{"compound": "amorphous InGaZnO4 of low density (4.75 g/cm³)", "system": "Ga atom (bonded to 4 O; 3.55 Å from the defect) at interstitial H (charge -1; as H on metal; nearest metals In at 1.7 Å, Zn at 2.8 Å, Ga at 3.6 Å and Ga at 3.8 Å)", "method": "r²SCAN", "remark": "not checked against measurements; a learned potential made the glass; usually not the lowest form at this charge; without the cell's charged background, about 0.2 eV higher per unit of positive charge; with the core hole its sign may differ", "initial-state Ga 1s binding-energy shift (relative to its element's mean in the defect-free film) [eV]": 0.28, "initial-state Ga 1s binding-energy shift (relative to the same atom without the defect) [eV]": 0.01}
{"compound": "holes self-trapped as a peroxide in the +2 charge state in amorphous indium zinc oxide (In:Zn atomic ratio 5:1)", "system": "in a few-Å radius around an O site at the VB edge, original nearest neighbors Zn 1.87 Å, Zn 1.88 Å, In 2.07 Å", "method": "HSE", "remark": "a learned potential made the glass; not checked against measurements, and a related check on crystals missed; one site in one model", "transition level below conduction band (+2/0) [eV]": 1.10, "transition level above valence band (+2/0) [eV]": 0.81}
{"compound": "substitutional Cr on the Hf site in freestanding 1T-HfS₂ monolayer", "method": "dielectric-dependent range-separated hybrid r2SCAN", "remark": "a shallow level, mostly set by the cell's size; depends on the cell's size; one charge is never the lowest in HSE06 (negative U); such values missed their lab check", "transition level above valence band (0/-1) [eV]": 0.67, "transition level below conduction band (0/-1) [eV]": 2.38, "transition level relative to the vacuum level (0/-1) [eV]": -6.82}
{"compound": "a free-standing (010) film of 8 cation layers cut from polar orthorhombic (Pca21) Hf0.5Zr0.5O2", "system": "polar axis c, Hf and Zr in alternate planes, in-plane lattice relaxed, with areas as cut, bare", "method": "r2SCAN on r2SCAN+rVV10 geometries", "remark": "not checked against measurements", "surface energy (mean of both faces) [J/m²]": 1.9, "energy relative to the bulk monoclinic (P21/c) phase [meV per cation]": 457.7, "energy of the crystal that it was cut from relative to the bulk monoclinic (P21/c) phase [meV per cation]": 54.6, "magnitude of the difference between its faces' vacuum levels [eV]": 0.00}
{"compound": "amorphous SiO₂ (1.4 free OH per nm²)", "system": "ligand transfer O* + SF4 → O-SF3* + F*, which hands F to a top Si atom (originally bonded to 4 O), surface unit cell of 1.45 nm²", "method": "ωB97M-V//r2SCAN+rVV10", "remark": "not checked against measurements; one patch of a glass that a learned potential made; the site is in a strained three-membered ring; the surface is metastable, as it has a lower form", "activation barrier (from the adsorbed state) [eV]": 0.52, "transition-state energy (relative to the separated reactants) [eV]": 0.04, "overall barrier (largest rise from any state to a later one) [eV]": 0.56}
{"compound": "a shorted capacitor of wurtzite Al0.67Sc0.33N (0001) between Mo(110) electrodes", "system": "8 cation planes thick, ordered alloy with zigzag chains of the rarer cation, bcc Mo strained to fit the film, abrupt single-domain model, with 2/3 N added for each outermost cation at its top interface", "method": "r2SCAN+rVV10", "remark": "not checked against measurements; an electrode reconstructed", "difference between the polarities in the two interfaces' mean electron barrier (polarized up minus down) [eV]": -0.22, "energy difference between the polarities (polarized up minus down) [J/m²]": -1.53, "voltage on the top electrode that makes both polarities equally stable (to first order) [V]": 0.72}
{"compound": "shorted metal-ferroelectric-metal structure of Pca2_1 Hf₀.₅Zr₀.₅O₂(001) with Mo(110) as top and bottom electrodes", "system": "8 cation planes thick, ordered alloy, bcc Mo strained to fit the film, abrupt single-domain model, polarization counted from cubic fluorite, with Ta in place of all the outermost cations and 1/2 O added for each outermost cation at its top interface, at the top electrode", "method": "PBEsol with a finer k-mesh on r2SCAN+rVV10 geometries", "remark": "the same calculation in r2SCAN+rVV10 missed its lab check; includes any change in the interface's bonding", "change in the electron barrier on polarization switching (pointing away from the electrode minus toward it) [eV]": 0.70}
{"compound": "α-aluminum(III) oxide", "system": "P(Al), charge state +2, free-carrier scattering neglected, defect concentration 1 × 10²⁰ cm⁻³", "method": "HSE06 (partly with r2SCAN force constants) + T-matrix and Boltzmann transport", "remark": "the same calculation in r2SCAN missed its lab check on dopants that give free carriers", "mean phonon-defect scattering rate from the mass change alone (2 THz) [ns⁻¹]": 0.0016, "mean phonon-defect scattering rate from the mass change alone (3 THz) [ns⁻¹]": 0.0091, "mean phonon-defect scattering rate from the mass change alone (4 THz) [ns⁻¹]": 0.033, "mean phonon-defect scattering rate from the mass change alone (6 THz) [ns⁻¹]": 0.30, "mean phonon-defect scattering rate from the mass change alone (8 THz) [ns⁻¹]": 1.8, "mean phonon-defect scattering rate from the mass change alone (12 THz) [ns⁻¹]": 2.4}
{"compound": "fluorite calcium difluoride", "system": "Y(Ca)", "method": "DD-RSH-CAM", "remark": "a lower state may be missing; this method missed its lab check on levels", "zero phonon line (hole capture at charge 0) [eV]": 11.86, "relaxation energy (hole capture at charge 0) [eV]": 1.90, "mean phonon energy (hole capture at charge 0) [meV]": 47, "lower bound on the Huang Rhys factor (hole capture at charge 0)": 40.2, "classical barrier to nonradiative capture (hole capture at charge 0) [eV]": 13.04, "emission peak if radiative (hole capture at charge 0) [eV]": 9.96}
{"compound": "romarchite (tin(II) oxide)", "system": "Cd(Sn)", "method": "r2SCAN+rVV10", "remark": "this charge state isn't settled", "Bader charge of the Cd atom (defect charge 0) [e]": 0.96}
{"compound": "NaPt₃B", "space_group": "P6/mmm, hexagonal", "system": "relaxed using the r2SCAN functional", "method": "HSE", "mean Fermi velocity [×10⁵ m/s]": 8.79}
{"compound": "substitutional Al atom in the top layer of Ir(111)", "method": "BEEF-vdW on rescaled rev-vdW-DF2 geometries", "remark": "the same calculation in rev-vdW-DF2 missed its lab check on pure metals", "substitution energy (Al taken from solid Al, Ir returned to solid Ir) [eV]": -1.72, "segregation energy (from the like site 4.4 Å deep, negative if this site is favored) [eV]": -0.40}
{"compound": "gas-phase reaction CH2CHOH → C2H2 + H2O", "method": "ωB97M-V//PBE0-D3(BJ)", "remark": "this method missed its lab check on main-group barriers", "activation enthalpy at 298 K (one step) [kJ/mol]": 323.8}
{"compound": "polar orthorhombic (Pca21) HfO2 with Ca on 3.12% of the cation sites and compensating vacancies on 1.56% of the O sites", "system": "(111) film at -2% biaxial strain, one quasi-random Hf31CaO63 cell, uniform polarization reversal with the polar and spacer layers swapping roles", "method": "r²SCAN", "remark": "not checked against measurements", "switching barrier [meV per formula unit]": 57.6, "energy of the reversed state relative to the start, with the dopants left in place [meV per formula unit]": 26.7, "spontaneous polarization (half the charge switched along c) [μC/cm²]": 51.0}
{"compound": "amorphous SiOCN with 11% H (modelled as Si40O40N18C10H14)", "system": "reaction Si-N + HCl → Si-Cl + H-N of one molecule with one Si-N bond, mean over 3 typical bonds", "method": "r2SCAN on r2SCAN+rVV10 geometries", "remark": "the same calculation in r2SCAN+rVV10 missed its lab check on reaction energies; the glass is a bond-switching model; many such bonds gave no path; at some sites the attacked bond doesn't fully break", "reaction energy (from the free gas and the empty glass, negative if favourable) [eV]": 1.24}
{"compound": "the reaction Mo(OH)* → Mo* + OH* on Mo(321)", "method": "RPBE//rev-vdW-DF2", "remark": "this method puts whole depositions too far uphill", "reaction energy (each species adsorbed separately) [eV]": -0.31}
{"compound": "clean monoclinic ZrO₂(1̄11)", "system": "ordered monolayer of the phosphonic acid C2H7O3P (R-PO(OH)2 → RPO3H* + H*, R = ethyl, H* on a surface anion), 1-molecule cell, 2.25 molecules/nm²", "method": "rev-vdW-DF2", "remark": "protons moved, so the layer isn't quite the equation's product", "mean number of bonds to the surface [per molecule]": 3, "mean bond length from the molecule's O to the surface's Zr [Å]": 2.18}
{"compound": "Al2Ti", "space_group": "Cmmm", "system": "Ti on Al's site paired with one Al vacancy, with the a axis shorter than b", "method": "RPBE", "remark": "the same calculation in r2SCAN missed its lab check on diffusion in compounds; uses lower magnetic states in which it wasn't relaxed", "migration barrier (along a) [eV]": 1.20, "activation energy of diffusion, formation plus migration (along a, stoichiometric crystal at 300 °C) [eV]": 3.70, "migration barrier counted from the lowest metastable state on its path (along a) [eV]": 1.07, "migration barrier (along b) [eV]": 1.71, "activation energy of diffusion, formation plus migration (along b, stoichiometric crystal at 300 °C) [eV]": 4.21, "migration barrier counted from the lowest metastable state on its path (along b) [eV]": 1.36}
{"compound": "gas-phase dissociative electron attachment e⁻ + Rh(iPr-amd)(CO) → Rh(iPr-amd)⁻ + CO", "system": "iPr-amd: N,N'-diisopropylacetamidinato", "method": "PBE0-D3(BJ)//ωB97X-D3(BJ)", "remark": "not checked against measurements; a ground state's spin is unsure", "thermochemical threshold energy at 0 K [eV]": 2.07}
{"compound": "MoCl₄/SiCl₄/H₂ thermal ALD of MoSi₂ (dosed in that order) on Si-terminated t-MoSi₂(112) (t = tetragonal)", "system": "doses: 10 Pa for 2 s then 100 Pa for 10 s then 100 Pa for 10 s, with 5 s purges", "method": "a mean-field microkinetic model on r2SCAN+rVV10//rev-vdW-DF2 (worse than guessing on published processes)", "remark": "this model missed its lab check; some by-products' volatility is assumed; self-limited growth, off the film's composition; not yet steady", "net Mo growth per cycle (400 °C) [atoms/nm²]": 0.18, "net Si growth per cycle (400 °C) [atoms/nm²]": 0.00}
{"compound": "a-InZnO (In:Zn = 1:3)", "system": "O atom (bonded to 1 In and 3 Zn; 3.58 Å from the defect) at an O vacancy holding one H (charge -1; as H on metal; the missing O was bonded to 3 In and 1 Zn; nearest metals In at 1.7 Å, Zn at 2.0 Å, Zn at 2.2 Å, Zn at 2.7 Å and Zn at 3.0 Å)", "method": "HSE06 on r2SCAN geometries", "remark": "such values missed their lab check; a learned potential made the glass; it may ionize in a larger cell; metals trap two of the electrons, and in HSE06 such forms are almost never as stable as charge +1; the sign means little, as η is near 1", "quadrupole coupling C_Q of ¹⁷O [MHz]": 4.42}
{"compound": "amorphous sp² network of BN", "system": "reaction B-N + NH3 → B-NH2 + H-N of one molecule with one B-N bond, one scissile bond of 1.48 Å selected for a low-lying transition state, with 3 N around the target B and 3 B around the leaving N, whose other bonds are at 102° and 143° to it", "method": "PBE0-D3(BJ) on r2SCAN+rVV10 geometries", "remark": "the glass is a bond-switching model", "calculated gap of the cell at Γ (before the molecule comes) [eV]": 4.21, "calculated gap of the cell at Γ (with the molecule beside it, before it reacts) [eV]": 4.12, "calculated gap of the cell at Γ (in the product) [eV]": 4.32}
{"compound": "amorphous oxide with a metal composition of In:Ga:Zn = 1:4:1", "system": "Ga atom (neighbours O at 1.83, 1.85, 1.85 and 1.86 Å; nearest metal Ga at 3.12 Å; 4.41 Å from the defect) at an O vacancy (charge +1; the missing O was bonded to 1 In and 2 Ga; nearest metals Ga at 1.7 Å, Ga at 2.2 Å, In at 2.5 Å, Ga at 3.1 Å and Ga at 3.4 Å)", "method": "LAK on r2SCAN geometries", "remark": "not checked against measurements; a learned potential made the glass; the isotropic part lacks core polarization; this form is never the stable one in HSE06", "isotropic ⁶⁹Ga hyperfine coupling [MHz]": 48.9, "principal ⁶⁹Ga hyperfine value (smallest in size) [MHz]": 45.6, "principal ⁶⁹Ga hyperfine value (middle in size) [MHz]": 46.0, "principal ⁶⁹Ga hyperfine value (largest in size) [MHz]": 55.1}
{"compound": "amorphous In-Ga-Zn oxide (In:Ga:Zn = 10:1:1)", "system": "O atom (bonded to 4 In at 2.14 to 2.32 Å), defect-free, quenched sample 2", "method": "HSE06 on r2SCAN geometries", "remark": "such values missed their lab check; a learned potential made the glass", "quadrupole coupling C_Q of ¹⁷O [MHz]": 2.52}